DFT results

Compound; Symmetry; Case; Method; Remark; Result
fcc Ag Σ3 (11-1)/(-1-15) [1-10] asymmetric tilt grain boundary; -; -; GGA-PBEsol; "not checked against measurements; a lower structure may exist; may depend on the cell's size; the boundary is a wide layer"; work of separation, W_sep 1.71 J/m^2
reaction Ru(EtCp)(dmpd)* → Ru(dmpd)* + (EtCp)* on Ru(0001) precovered with 1.3 (EtCp) per nm²; -; 1.59 nm² cell, dmpd: 2,4-dimethylpentadienyl; r2SCAN+rVV10//rev-vdW-DF2; "the same calculation in rev-vdW-DF2 missed its lab check on clean surfaces' barriers; DFT didn't follow the whole path; the saddle is mainly another motion than the bond's breaking; the clean surface's value is doubtful"; change in apparent activation energy relative to the clean surface, both measured from the gas phase 0.67 eV
zinc blende aluminum arsenide; F-43m; Sb substituting for Al (Sb_Al), neutral; GGA-PBEsol; from a small supercell, whose images affect the defect strongly; "separation between the antimony atom and each of its 4 nearest arsenic atoms 2.74 Å; spring constant along the Sb–As axis for each of the 4 nearest As atoms 4.5 eV/Å²"
hydrogen-terminated Si(111) surface; -; neutral Sn atom on Si's site, 1.15 nm² cell; r2SCAN+rVV10; this method missed its lab check; "segregation energy from the eighth atomic layer to the top atomic layer (negative if favourable) 0.11 eV; segregation energy from the eighth atomic layer to the second atomic layer (negative if favourable) -0.04 eV; segregation energy from the eighth atomic layer to the third atomic layer (negative if favourable) -0.09 eV; segregation energy from the eighth atomic layer to the fourth atomic layer (negative if favourable) -0.02 eV"